DFT results

Y₂IrNi₃ intermetallic in R3̄m | PBEsol | frequency of the lowest Γ-point optical mode (negative values denote imaginary frequencies): 106.8 1/cm
YAgSe2 in P-3m1 | LDA | frequency of the lowest Γ-point optical mode (negative values denote imaginary frequencies): 57.93 1/cm
VNi6Sn in P4/mmm | HSE06 | frequency of the lowest Γ-point optical mode (negative values denote imaginary frequencies): 120.4 1/cm
Hg5Se3Te2 in Imm2 | Stillinger-Weber (force field) | frequency of the lowest Γ-point optical mode (negative values denote imaginary frequencies): 34.25 1/cm
Ba₂Hg₃Ga intermetallic in Pmm2, on the lattice of Ba2Ag3Ga | r²SCAN | frequency of the lowest Γ-point optical mode (negative values denote imaginary frequencies): 44.47 1/cm
GaAl3AsBi3 in P3m1 | HSE06 | frequency of the lowest Γ-point optical mode (negative values denote imaginary frequencies): 31.33 1/cm
ordered Hg₀.₅Zn₀.₅S₀.₅Se₀.₅ in R3m, -1% biaxial strain in the (0001) plane | r²SCAN | frequency of the lowest Γ-point optical mode (negative values denote imaginary frequencies): 17.97 1/cm
MoTaCN in R3m | PBEsol | frequency of the lowest Γ-point optical mode (negative values denote imaginary frequencies): 147.3 1/cm
Mg2AgGaSe4 in I-42m, +3.38% shear strain between [100] and [001] | PBEsol | frequency of the lowest Γ-point optical mode (negative values denote imaginary frequencies): 42.23 1/cm
Rh3PtGa2 in P2/m | MACE-MPA-0 (machine-learned potential) | frequency of the lowest Γ-point optical mode (negative values denote imaginary frequencies): 45.20 1/cm
nickel silicide NiSi in Pmmn | LDA | frequency of the lowest Γ-point optical mode (negative values denote imaginary frequencies): 182.2 1/cm
η-Ti₃N₂ | PBEsol | frequency of the lowest Γ-point optical mode (negative values denote imaginary frequencies): 139.8 1/cm